First-principles data

I6Li2PbSn [R3, #146]; r2SCAN+rVV10; mean Bader atomic volume of lithium 4.2 Å^3; mean Bader atomic volume of lead 27.4 Å^3; mean Bader atomic volume of tin 25.8 Å^3; mean Bader atomic volume of iodine 49.6 Å^3